First-principles data

Within PBEsol, the (100) surface plane of tetragonal TaZrCu in I4mm, #107 (thickness t = 8.6 Å) is found to have a calculated band gap of 0.00 eV.
The (100) surface plane of tetragonal TiCuAl4 in P4/nmm, #129 (thickness t = 4.0 Å) was studied in PBE, where its ⟨d_NN⟩ equals 2.528 Å, its separation of the film's two opposite outermost atomic planes equals 3.810 Å and its shortest interatomic distance equals 2.412 Å.
Within PBE, the (111) surface plane of cubic Mn in Fm-3m, #225 (thickness t = 10.1 Å) (remark: doubtful) is found to have a ⟨d_NN⟩ of 2.403 Å, a separation of the film's two opposite outermost atomic planes of 7.948 Å and a shortest interatomic distance of 2.385 Å.
The (11-20) surface of MgZnSSe in P3m1 (12.1 Å film) was studied in MACE-MPA-0 (machine-learned potential), where its surface energy γ equals 0.30 J m-2.
Within LDA, the (001) surface plane of insoluble anhydrite (CaSO4) (thickness t = 10.5 Å) (remark: doubtful: it includes the strain energy of another functional's geometry) is found to have a surface energy γ of 0.49 J m-2.
A neutral nitrogen vacancy (next to 3 Hf and 3 Zr) in trigonal HfZr2N3 in P-3m1, #164 (pure-element reservoirs, 24-atom supercell) was studied in PBEsol, where its formation energy E_f equals 3.58 eV.
Within AM05, rock-salt ZrN (remark: doubtful: it includes the strain energy of another functional's geometry) is found to have a heat of formation of -2.05 eV/atom. Experimentally, it has a formation enthalpy of -365.5 kJ/mol (298 K).
Within PET-OMat-S (machine-learned potential), the (11-20) surface plane of trigonal In3PAs2 in P3m1, #156 (thickness t = 4.3 Å) is found to have a surface energy γ of 0.39 J m-2.
Within MACE-MPA-0 (machine-learned potential), MgO in F-43m is found to have a heat of formation of -2.74 eV/atom. In the lab, MgO (Fm-3m) shows a formation enthalpy of -601.6 kJ/mol (298 K, microcrystal).
A neutral Al vacancy in Nb2AlC MAX phase in P63/mmc (under -0.75% of biaxial strain in the (0001) plane (on the ordered crystal's own axes), 32-atom cell) was studied in PBE, where its N(E) within ~0.4 eV of E_F equals 0.470 states/eV per atom.
hexagonal TiSiC2 in P6_3mc, #186 was studied in PBEsol, where its lattice parameter a equals 3.169 Å and its lattice parameter c equals 10.64 Å.
orthorhombic Ir2Se3 in Pbcn, #60 was studied in r2SCAN, where its lattice parameter a equals 8.958 Å, its lattice parameter b equals 6.351 Å and its lattice parameter c equals 6.492 Å.
The (100) surface plane of monoclinic NiAl in C2/m, #12 (thickness t = 5.3 Å) was studied in vdW-DF-C09, where its calculated band gap equals 0.00 eV. In the lab, bulk NiAl (CsCl structure, Pm-3m) shows a band gap of 0 eV (metallic, no gap).
Within PBE, tetragonal BiSi2NbO8 in I-4m2, #119 is found to have a lattice parameter a of 6.881 Å and a lattice parameter c of 6.013 Å.
The (001) surface plane of orthorhombic Ag2SO4 in Fddd, #70 (thickness t = 15.3 Å) was studied in PBE, where its surface energy γ equals 0.30 J m-2.
cubic Pt3Au in Pm-3m, #221 was studied in r2SCAN, where its Debye temperature from elastic constants equals 218.5 K.